DFT results

* Pb4SSeTe2(010) (C2/m, no. 12), 4.4 Å film: HSE06 electron affinity χ 3.15 eV
* Ba2O3Zn (C2/c, no. 15): PBE0-1/3 calculated largest energy gap near the Fermi level 5.912 eV, calculated gap between the highest occupied and lowest unoccupied levels 5.912 eV
* PtU(001) (Cmcm, no. 63), 6.0 Å film: HSE06 magnetization M 1.03 μB/atom
* GaPt8 (I4/mmm, no. 139), Ni replacing Pt (next to 2 Ga and 10 Pt), 1 in 24: PBEsol (remark: doubtful) M_tot per cell 1.368 μB
* Sc3Sn2Zr (P-4m2, no. 115), neutral Zr-site vacancy, 24-atom cell: HSE12 (remark: doubtful: the average over energy may be far from the value at the Fermi level itself, and can even change the other way) electronic density of states near the Fermi level (within about 0.4 eV) 0.456 states/eV per atom
* ScGe2 (Cmcm), As substituting for Ge (next to 2 Ge and 6 Sc), 1 in 36: PET-OMat-S (machine-learned potential) energy of substitution -0.42 eV
* CLa4Se3(010) (P2/c, no. 13), 8.4 Å film: r2SCAN vacuum work function 2.62 eV
* GaHfSc2, (110) slab, about 9 Å thick (on the ordered crystal's own axes), with In for the outermost Ga: HSE06 vacuum work function 3.84 eV
* As2AuLaZn (P3m1, no. 156), neutral Zn-site vacancy, 45-atom cell, from the pure elements: PET-MAD-S 1.6 (machine-learned potential) formation enthalpy 0.83 eV
* B2 nickel monoaluminide (Pm-3m, no. 221), vanadium replacing Al, 1 in 16: PBEsol+SOC electronic density of states near the Fermi level (within about 0.4 eV) 0.542 states/eV per atom, M_tot per cell 1.122 μB, largest local magnetic moment (spin contribution) 0.568 μB, largest orbital moment magnitude on any atom 0.011 μB
* Al7Co3Ni4 (Pm, no. 6), neutral Co on the Ni site (site 1 of 4), 28-atom cell: HSE06 spin polarisation in the vicinity of the Fermi level 14.60 %, M_tot per cell 8.362 μB, largest local magnetic moment (spin contribution) 1.286 μB
* N4RuTiZr2 (P21/m, no. 11): r2SCAN volume per atom 10.8 A^3/atom
* V5Mo (P-3m1): PBEsol electronic density of states near the Fermi level (within about 0.4 eV) 1.378 states/eV per atom
* Hf6In2N (Fm-3m), neutral Hf vacancy, 36-atom cell: HSE06 electronic density of states near the Fermi level (within about 0.4 eV) 0.593 states/eV per atom
* strontium hafnium oxide (R-3c, no. 167), neutral O-site vacancy, 30-atom cell, from the pure elements: PBEsol formation enthalpy 6.62 eV
* Au3Mg8Sn2 (Cmmm, no. 65): PBEsol electronic density of states near the Fermi level (within about 0.4 eV) 0.314 states/eV per atom
* Al4NbRu5 (P4/mmm, no. 123): HSE06 (remark: doubtful: it includes the strain energy of another functional's geometry) E_form -0.82 eV/atom
* Nb2Ta9(110) (C2/m, no. 12), 8.9 Å film: r2SCAN electronic density of states near the Fermi level (within about 0.2 eV) 1.133 states/eV per atom
* Ca2Zn3 (P4/mbm, no. 127): PBEsol E_form -0.16 eV/atom
* NbMo2Ir (Ama2): HSE06 calculated energy band gap 0.00 eV
* Bi3InTe6(110) (Cmc21, no. 36), 9.6 Å film: LDA electron affinity χ 4.75 eV
* ramsdellite titania (Pnma, no. 62), Ge replacing Ti, 1 in 8: HSE06 calculated largest energy gap near the Fermi level 4.200 eV, calculated gap between the highest occupied and lowest unoccupied levels 4.200 eV; vs observed: undoped TiO2 (tetragonal): band gap 3.1 eV
* AlCu2Ni (R3m, no. 160): EAM (force field) (remark: doubtful: it relaxed to a cell whose proportions differ from the given one's by over 8%) elastic tensor component C44 21.99 GPa, Hill-averaged Poisson ratio 0.344, polycrystalline longitudinal sound velocity 4.050 km s⁻¹, aggregate shear-wave velocity VS 1.978 km s⁻¹, Debye temperature derived from elastic moduli 283.0 K
* HfMo6Ta5(001) (Immm, no. 71), 6.8 Å film: HSEsol (remark: doubtful: it includes the strain energy of another functional's geometry) surface energy per unit area 3.24 J m-2